Calculated properties

the aqueous cleavage of the Si-O bond of SiF3-OSiH3 (a cluster model of SiO2) by HF2⁻ with NH4⁺ (3 further explicit waters, etchant at 1 mol/L, its parts already together, associative path) was studied in B3LYP-D4/C-PCM (remark: this method missed its lab check), where its Gibbs energy change at 25 °C on going from the structure at the foot of the ωB97M-V barrier to the one at its top equals 30.3 kJ mol⁻¹. Within ωB97X-D3(BJ), gaseous AsHCl2 (name: dichloroarsine) is found to have a harmonic vibrational frequency of mode 1 of 6 (ascending order) of 162 cm^-1, a harmonic vibrational frequency of mode 2 of 6 (ascending order) of 418 cm^-1, a harmonic vibrational frequency of mode 3 of 6 (ascending order) of 433 cm^-1, a harmonic vibrational frequency of mode 4 of 6 (ascending order) of 776 cm^-1, a harmonic vibrational frequency of mode 5 of 6 (ascending order) of 806 cm^-1 and a harmonic vibrational frequency of mode 6 of 6 (ascending order) of 2240 cm^-1. Within transition-state theory on rev-vdW-DF2//r2SCAN+rVV10, the reaction OH* + MeSO3H → O3SMe* + H2O (MeSO3H = methanesulfonic acid) on a-SiO2 slab with 4.1 surface OH per nm² (at a gas pressure of 10 Pa, in a 1.45 nm² simulation cell) (remark: this method missed its lab check on sticking probabilities; one patch of a glass that a learned potential made; the slab has a lower form) is found to have a log10 of the net turnover frequency in s⁻¹ at 150 °C, neglecting competing reactions of 2.5, a log10 of the net turnover frequency in s⁻¹ at 250 °C, neglecting competing reactions of 1.5, a log10 of the net turnover frequency in s⁻¹ at 350 °C, neglecting competing reactions of 0.7 and a log10 of the net turnover frequency in s⁻¹ at 450 °C, neglecting competing reactions of 0.2. the reaction CH4* → CH3* + H* on Co/Si-terminated CoSi2(110) was studied in rev-vdW-DF2, where its C–H distance in the transition state, breaking bond equals 1.66 Å, its rigid-slab imaginary frequency at the first-order saddle point, given as a positive number equals 846 cm^-1, its net Bader charge of the adsorbate at the transition state equals -0.28 e and its ZPVE correction to the forward barrier height equals -0.10 eV.